Calculated properties

formula & space group & theory & result \\
\hline
Cs2HfO3 & Cmcm & r2SCAN meta-GGA & volume per atom 21.5 Å3/atom \\
Li2MgO2 & P-3m1, #164 & a model fitted to full electron-phonon transport (PBEsol, on bands fitted to HSE06's) & highest direction-averaged electron power factor (PF), modelled by a fit to full matrix elements 4.9 μW/(cm K²) \\